Computed values

Compound  Space group  Functional  Result
GaAl4N5  Imm2  PET-MAD-S 1.6 (machine-learned potential)  shear modulus (Hill average) 127.8 GPa; Young's modulus (Hill average) 314.5 GPa; Poisson's ratio (Hill average) 0.230; Vickers hardness (empirical estimate) 19.30 GPa; longitudinal speed of sound in a polycrystal 9.707 km/s; transverse speed of sound in a polycrystal 5.747 km/s
Zn4OS3  Pmn2_1  DFT (r2SCAN)  calculated smallest direct gap 2.151 eV
BaRhCoP2  I-4m2  DFT (PBEsol)  volume 18.1 Å³ per atom
Mn6AlGaN2  Fm-3m  DFT-LDA  density of states within about 0.2 eV of the Fermi level 0.955 states/eV per atom; spin polarisation near the Fermi level -19.64 %; largest spin moment on one atom 1.180 μB
TiN  P-62m  DFT (PBEsol)  lowest optical phonon at the zone centre (negative if imaginary) 195.2 cm⁻¹
SrMg2As2  I4/mmm  DFT (r2SCAN)  formation energy -1.03 eV per atom
TaWMo2P4  Fmm2  DFT-LDA  formation energy -0.76 eV per atom
Sr2NiCuAs2  P-6m2  r²SCAN+rVV10  density of states within about 0.2 eV of the Fermi level 0.447 states/eV per atom